Simulation summary

Q: What does DFT-r2SCAN give for Ta4Nb3W in P4/mmm?
A: The density of states within about 0.2 eV of the Fermi level is 1.222 states/eV per atom.

Q: What does DFT-HSE06 give for orthorhombic titanium vanadium oxide (TiVO₄) in Pmc2₁ (remark: doubtful: it includes the strain energy of another functional's geometry)?
A: The formation energy is -2.84 eV per atom.

Task: estimate the DFT-HSE06 result for tetragonal intermetallic SrCa₄Mg in P4/mmm.
Answer: density of states within about 0.2 eV of the Fermi level 0.810 states/eV per atom, shear modulus (Hill average) 9.79 GPa, Young's modulus (Hill average) 24.70 GPa, elastic constant C11 30.22 GPa, elastic constant C12 8.25 GPa and elastic constant C13 15.14 GPa

Q: What does HSE06+D3 give for trigonal ordered In₀.₅Ga₀.₅Se in P3m1?
A: The volume is 27.4 Å³ per atom.